We ran TPSS on nickel monosilicide (#225) (remark: doubtful: it includes the strain energy of another functional's geometry) and found that its energy difference ΔE with respect to the P213 phase is 494.9 meV atom⁻¹.
When MgPt (Pm-3m) is calculated with r2SCAN+rVV10 (remark: doubtful: it includes the strain energy of another functional's geometry), the energy difference ΔE with respect to the P213 phase is -137.8 meV atom⁻¹.